Simulation summary

According to optB86b-vdW, A15 V3Ir has a theoretical band gap of 0.00 eV. As measured, it has a band gap of 0 eV (A15, a metal, no gap).
According to PBEsol+DMFT, rhombohedral GdNiMg4Ge2 [R-3m] (remark: 4f levels left out) has a theoretical band gap of 0.00 eV.
According to HSE, tetragonal HgCr2O4 [I41/amd] has a theoretical band gap of 2.83 eV.
At the rMS-RPBEl level, triclinic ordered LaIn0.25Ga0.75O3 [P-1] shows a theoretical band gap of 3.75 eV.
At the r²SCAN+rVV10 level, trigonal SiBi4Se7 [P-3m1] shows a theoretical band gap of 0.58 eV.
At the GW (G0W0 from HSE06) level, monoclinic ordered K2Na0.5Li0.5BP2 [Cm] shows a theoretical band gap of 3.30 eV.
According to PBEsol+DMFT, tetragonal Mn2CoAl3 [P4/mmm] (-3% (001) biaxial strain) has a theoretical band gap of 0.00 eV.
At the PBEsol+DMFT level, tetragonal CrNi2Al3 [P4/mmm] (-2% (001) biaxial strain) (remark: not the ground state) shows a theoretical band gap of 0.00 eV.
At the HSE03 level, tetragonal RbGeO [I4/mmm] shows a theoretical band gap of 0.00 eV.
At the r²SCAN+D3(BJ) level, orthorhombic ScAlTe3 [Cmc21] shows a theoretical band gap of 0.97 eV.
According to optB88-vdW, spinel ZnGa2O4 has a theoretical band gap of 2.63 eV.
At the LDA (VWN) level, L12 PdCu3 [Pm-3m] (under uniaxial strain of +2% in the [001] direction, other dimensions fixed) shows a theoretical band gap of 0.00 eV. In experiments on unstrained PdCu3 (Fm-3m), the band gap is 0 eV (a metal, no gap).